Simulation summary

monoclinic C2H2BrN3Zn (P21/c), n-type carriers / HSE06 + SOC / Seebeck coefficient at 600 K and a carrier concentration of 1e+18 cm⁻³: -740 μV K⁻¹ / Seebeck coefficient at 600 K and a carrier concentration of 1e+19 cm⁻³: -541 μV K⁻¹ / Seebeck coefficient at 600 K and a carrier concentration of 1e+20 cm⁻³: -343 μV K⁻¹ / Seebeck coefficient at 600 K and a carrier concentration of 1e+21 cm⁻³: -146 μV K⁻¹
Zr6O11 (Pmm2), holes / r2SCAN + SOC (remark: The undoped crystal's own electrons and holes change the coefficient by 10 μV/K or more up to 10¹⁸ per cm³ at 600 K and up to 10¹⁹ at 900 K, and the second set's often at heavier doping and lower temperature too. Those values hang on the gap, and on giving electrons and holes the same relaxation time. r2SCAN usually makes a gap too narrow. HSE06 gives these bands a gap of 1.15 eV) / Seebeck coefficient at 600 K and a carrier concentration of 1e+18 cm⁻³: 484 μV K⁻¹ / Seebeck coefficient at 600 K and a carrier concentration of 1e+19 cm⁻³: 425 μV K⁻¹ / Seebeck coefficient at 600 K and a carrier concentration of 1e+20 cm⁻³: 231 μV K⁻¹ / Seebeck coefficient at 600 K and a carrier concentration of 1e+21 cm⁻³: 86 μV K⁻¹